formula & system & functional & result \\
\hline
transition state for the gas-phase protolysis reaction SiH2Cl2 + PH3 → PH2SiH2Cl + HCl & on the singlet potential energy surface & ωB97X-D3(BJ) & r(Si–Cl) for the bond being broken 2.88 Å; order of the breaking silicon-chlorine bond from Mayer analysis 0.27; r(H–P) for the bond being broken 1.53 Å; order of the breaking hydrogen-phosphorus bond from Mayer analysis 0.66; Si···P separation in the nascent bond 2.26 Å; Mayer bond order of the forming Si-P bond 0.89 \\
transition state for the gas-phase protolysis reaction SiHCl2I + HI → SiHClI2 + HCl & on the singlet potential energy surface & ωB97X-D3(BJ) & r(Si–Cl) for the bond being broken 2.35 Å; order of the breaking silicon-chlorine bond from Mayer analysis 0.65; r(H–I) for the bond being broken 2.11 Å; order of the breaking hydrogen-iodine bond from Mayer analysis 0.28; Si···I separation in the nascent bond 2.74 Å; Mayer bond order of the forming Si-I bond 0.72 \\